Computed values

1. β-Ga2O3 (space group C2/m), substitutional Li impurity at the Ga site paired with a substitutional F impurity at the O site, charge 0, spin 1/2, on the Ga site with 4 O at a mean 1.84 Å and the O site with 3 Ga at a mean 1.91 Å, about C1 symmetry, nucleus: O with 3 Ga at 1.85 to 1.99 Å, 2.54 Å from the atom with the most spin: hybrid DFT (HSE06) principal ¹⁷O hyperfine value (smallest in size) -8.21 MHz, principal ¹⁷O hyperfine value (middle in size) -8.28 MHz, principal ¹⁷O hyperfine value (largest in size) -70.2 MHz, core-polarization part of the isotropic ¹⁷O hyperfine coupling 17.4 MHz